Calculated properties

Formula	Symmetry	Case	Functional	Result
monoclinic MnFePt<sub>3</sub>	C2/c	-	DFT-r2SCAN	magnitude of the Mn spin magnetic moment with spin-orbit coupling 3.92 Bohr magnetons; magnitude of the Fe spin magnetic moment with spin-orbit coupling 3.42 Bohr magnetons
tetragonal Ti<sub>3</sub>Ru<sub>4</sub>Zn	P4/mmm	-	DFT-r2SCAN	shortest Ti–Ru distance 2.58 Å; shortest Ru–Zn distance 2.64 Å
cubic FeCoIrZn	F-43m	-	DFT-r2SCAN	average volume per atom 12.6 Å3/atom
tetragonal La<sub>2</sub>Au<sub>4</sub>InSn<sub>3</sub>	P-4m2	-	DFT-r2SCAN	N(E<sub>F</sub>) with SOC 0.35 per eV per atom
triclinic C<sub>4</sub>H<sub>16</sub>B<sub>2</sub>N<sub>2</sub>	P-1	-	r2SCAN+rVV10 shifted to the HSE06 gap	RI at 589 nm (vibration direction 5° from b) 1.57; refractive index (589 nm, 7° from c) 1.58; principal refractive index at 589 nm (axis close to the bc-plane normal) 1.58
Y6CoSn2	Imm2	119Sn Mössbauer spectrum	DFT-r2SCAN	Sn isomer shift relative to CaSnO<sub>3</sub> or SnO<sub>2</sub> 1.77 mm/s; quadrupole splitting ΔE<sub>Q</sub> of Sn -0.44 mm/s; Sn-site V<sub>zz</sub> 5.25 ×10²¹ V/m²; asymmetry parameter of the electric field gradient at Sn 0.13
monoclinic NiAl<sub>2</sub>O<sub>4</sub>	Cm	-	r2SCAN+U	electron effective mass m* 19.00 m_e
RbZn2SbH2	Cmcm	-	DFT-r2SCAN	r²SCAN bandgap excluding SOC 1.65 eV
orthorhombic Y<sub>2</sub>Ga<sub>3</sub>	Cmcm	-	DFT-r2SCAN	average Bader charge of Y 1.61 e; average Bader charge of Ga -1.07 e
Au2GaAl	R3m	-	DFT-r2SCAN	Au 5d orbital occupancy per atom 9.6; occupied Au 5d band centre relative to E<sub>F</sub> -5.28 eV; Ga 4s orbital occupancy per atom 1.4; occupied Ga 4s band centre relative to E<sub>F</sub> -6.16 eV; Ga 4p orbital occupancy per atom 2.1; occupied Ga 4p band centre relative to E<sub>F</sub> -4.22 eV
hexagonal SrIn<sub>2</sub>P<sub>2</sub>	P6<sub>3</sub>/mmc	-	r2SCAN+rVV10	electron effective mass m* 0.12 m_e
monoclinic Y<sub>3</sub>Mg<sub>3</sub>Ni<sub>2</sub>	C2/m	-	DFT-r2SCAN	reflectivity (450 nm) 55 %; reflectivity (550 nm) 55 %; reflectivity (633 nm) 53 %; reflectivity (650 nm) 53 %
monoclinic K<sub>2</sub>NbBr<sub>4</sub>F<sub>2</sub>	C2/m	-	r2SCAN+rVV10	electron density-of-states effective mass 8.7 m_e; effective DOS N<sub>c</sub> (T = 300 K) 6.4e+20 per cm³; energy of the next same-spin conduction band above the lowest conduction band 0.00 eV; effective mass of holes 16 m_e; hole density-of-states effective mass 15 m_e; hole effective density of states (Nv) at 300 K 1.5e+21 per cm³
YBiO4	P21/c	-	DFT-r2SCAN	O 2p orbital occupancy per atom 4.9; occupied O 2p band center relative to the valence band maximum -1.71 eV
Pt6Zn5Al	Immm	-	DFT-r2SCAN	average volume per atom 14.2 Å3/atom
triclinic Hf<sub>3</sub>V<sub>4</sub>Fe<sub>2</sub>	P-1	-	DFT-r2SCAN	computed band gap 0.00 eV